First-principles data

gaseous RuFCl, name: chlorofluororuthenium
functional: G0W0@ωB97X-D3(BJ)//ωB97X-D3(BJ)
remark: not checked against measurements
IE of occupied level 13, numbered from the top with degenerate levels merged: 24.7 eV
IE of occupied level 14, numbered from the top with degenerate levels merged: 35.1 eV

gaseous Ge(NMe2), name: (dimethylamido)germanium
functional: G0W0@ωB97X-D3(BJ)//ωB97X-D3(BJ)
remark: not checked against measurements
IE of occupied level 13, numbered from the top with degenerate levels merged: 23.1 eV
IE of occupied level 14, numbered from the top with degenerate levels merged: 27.8 eV

gaseous RuF2(CO)2, name: dicarbonyldifluororuthenium
functional: G0W0@ωB97X-D3(BJ)//ωB97X-D3(BJ)
remark: not checked against measurements; a ground state's spin is unsure
IE of occupied level 13, numbered from the top with degenerate levels merged: 34.2 eV
IE of occupied level 14, numbered from the top with degenerate levels merged: 36.1 eV

gaseous SiMe2(NEtMe), name: (ethylmethylamido)dimethylsilicon
functional: G0W0@ωB97X-D3(BJ)//ωB97X-D3(BJ)
remark: not checked against measurements
IE of occupied level 13, numbered from the top with degenerate levels merged: 15.0 eV
IE of occupied level 14, numbered from the top with degenerate levels merged: 15.0 eV
IE of occupied level 15, numbered from the top with degenerate levels merged: 15.8 eV
IE of occupied level 16, numbered from the top with degenerate levels merged: 16.9 eV
IE of occupied level 17, numbered from the top with degenerate levels merged: 19.7 eV
IE of occupied level 18, numbered from the top with degenerate levels merged: 21.9 eV

gaseous WH2Cl4, name: tetrachlorodihydridotungsten
functional: G0W0@ωB97X-D3(BJ)//ωB97X-D3(BJ)
remark: not checked against measurements
IE of occupied level 13, numbered from the top with degenerate levels merged: 25.9 eV

gaseous SiMe3(iBu), name: isobutyltrimethylsilane
functional: G0W0@ωB97X-D3(BJ)//ωB97X-D3(BJ)
IE of occupied level 13, numbered from the top with degenerate levels merged: 18.7 eV

gaseous Ti(NH2)2(NMe2)2, name: diamidobis(dimethylamido)titanium
functional: G0W0@ωB97X-D3(BJ)//ωB97X-D3(BJ)
remark: not checked against measurements
IE of occupied level 13, numbered from the top with degenerate levels merged: 15.7 eV
IE of occupied level 14, numbered from the top with degenerate levels merged: 19.6 eV
IE of occupied level 15, numbered from the top with degenerate levels merged: 22.7 eV
IE of occupied level 16, numbered from the top with degenerate levels merged: 25.1 eV
IE of occupied level 17, numbered from the top with degenerate levels merged: 26.9 eV

gaseous SiCl2(NHtBu), name: (tert-butylamido)dichlorosilicon
functional: G0W0@ωB97X-D3(BJ)//ωB97X-D3(BJ)
remark: not checked against measurements
IE of occupied level 13, numbered from the top with degenerate levels merged: 13.9 eV
IE of occupied level 14, numbered from the top with degenerate levels merged: 14.3 eV
IE of occupied level 15, numbered from the top with degenerate levels merged: 14.8 eV
IE of occupied level 16, numbered from the top with degenerate levels merged: 15.6 eV
IE of occupied level 17, numbered from the top with degenerate levels merged: 16.5 eV
IE of occupied level 18, numbered from the top with degenerate levels merged: 17.6 eV

gaseous Co(CO)3, name: tricarbonylcobalt
functional: G0W0@ωB97X-D3(BJ)//ωB97X-D3(BJ)
remark: not checked against measurements
IE of occupied level 13, numbered from the top with degenerate levels merged: 34.9 eV

gaseous MoOCl(NEtMe), name: chloro(ethylmethylamido)oxomolybdenum
functional: G0W0@ωB97X-D3(BJ)//ωB97X-D3(BJ)
remark: not checked against measurements; a ground state's spin is unsure
IE of occupied level 13, numbered from the top with degenerate levels merged: 13.2 eV
IE of occupied level 14, numbered from the top with degenerate levels merged: 13.3 eV
IE of occupied level 15, numbered from the top with degenerate levels merged: 13.4 eV
IE of occupied level 16, numbered from the top with degenerate levels merged: 14.2 eV
IE of occupied level 17, numbered from the top with degenerate levels merged: 15.2 eV
IE of occupied level 18, numbered from the top with degenerate levels merged: 16.0 eV

gaseous ScCp2(SiH3), name: bis(cyclopentadienyl)(silyl)scandium
functional: G0W0@ωB97X-D3(BJ)//ωB97X-D3(BJ)
remark: not checked against measurements
IE of occupied level 13, numbered from the top with degenerate levels merged: 18.2 eV
IE of occupied level 14, numbered from the top with degenerate levels merged: 22.7 eV
IE of occupied level 15, numbered from the top with degenerate levels merged: 27.1 eV
IE of occupied level 16, numbered from the top with degenerate levels merged: 37.8 eV

gaseous Rh(PMe3), name: (trimethylphosphine)rhodium
functional: G0W0@ωB97X-D3(BJ)//ωB97X-D3(BJ)
remark: not checked against measurements
IE of occupied level 13, numbered from the top with degenerate levels merged: 17.7 eV
IE of occupied level 14, numbered from the top with degenerate levels merged: 22.3 eV
IE of occupied level 15, numbered from the top with degenerate levels merged: 24.1 eV

gaseous MnCp(NH2), name: amido(cyclopentadienyl)manganese
functional: G0W0@ωB97X-D3(BJ)//ωB97X-D3(BJ)
remark: not checked against measurements
IE of occupied level 13, numbered from the top with degenerate levels merged: 13.5 eV
IE of occupied level 14, numbered from the top with degenerate levels merged: 13.8 eV
IE of occupied level 15, numbered from the top with degenerate levels merged: 13.9 eV
IE of occupied level 16, numbered from the top with degenerate levels merged: 13.9 eV
IE of occupied level 17, numbered from the top with degenerate levels merged: 15.1 eV
IE of occupied level 18, numbered from the top with degenerate levels merged: 15.3 eV

gaseous ScCl2(OiPr), name: dichloro(isopropoxo)scandium
functional: G0W0@ωB97X-D3(BJ)//ωB97X-D3(BJ)
remark: not checked against measurements
IE of occupied level 13, numbered from the top with degenerate levels merged: 16.8 eV
IE of occupied level 14, numbered from the top with degenerate levels merged: 19.8 eV
IE of occupied level 15, numbered from the top with degenerate levels merged: 22.9 eV
IE of occupied level 16, numbered from the top with degenerate levels merged: 23.9 eV
IE of occupied level 17, numbered from the top with degenerate levels merged: 24.5 eV
IE of occupied level 18, numbered from the top with degenerate levels merged: 30.5 eV

gaseous MoCp2Me, name: bis(cyclopentadienyl)(methyl)molybdenum
functional: G0W0@ωB97X-D3(BJ)//ωB97X-D3(BJ)
remark: not checked against measurements
IE of occupied level 13, numbered from the top with degenerate levels merged: 13.2 eV
IE of occupied level 14, numbered from the top with degenerate levels merged: 13.6 eV
IE of occupied level 15, numbered from the top with degenerate levels merged: 13.9 eV
IE of occupied level 16, numbered from the top with degenerate levels merged: 14.1 eV
IE of occupied level 17, numbered from the top with degenerate levels merged: 17.5 eV
IE of occupied level 18, numbered from the top with degenerate levels merged: 18.0 eV

gaseous NiOI, name: iodooxonickel
functional: G0W0@ωB97X-D3(BJ)//ωB97X-D3(BJ)
remark: not checked against measurements
IE of occupied level 13, numbered from the top with degenerate levels merged: 14.1 eV
IE of occupied level 14, numbered from the top with degenerate levels merged: 15.6 eV
IE of occupied level 15, numbered from the top with degenerate levels merged: 15.9 eV
IE of occupied level 16, numbered from the top with degenerate levels merged: 16.3 eV
IE of occupied level 17, numbered from the top with degenerate levels merged: 21.0 eV
IE of occupied level 18, numbered from the top with degenerate levels merged: 21.1 eV